Calculated properties

elemental ruthenium (Ru) in P6$_{3}$/mmc, no. 194, Ti_Ru–P_Ru defect pair, separated by 4.06 Å, their lattice sites by 4.27 Å, 3 host atoms adjacent to both, 96-site supercell by DFT-r2SCAN -> shortest P-Ru interatomic distance 2.51 angstrom, distance of the phosphorus atom from its nominal lattice position 0.17 angstrom